DFT results

Formula & Symmetry & System & Functional & Calculated smallest direct gap [eV] \\
\hline
rhombohedral CaMgSe2 & R3m, no. 160 & - & vdW-DF-C09 & 2.574 \\
cubic barium hexafluorogermanate & Fm-3m, no. 225 & lattice fixed to that of BaSnF6 & HSE & 8.162 \\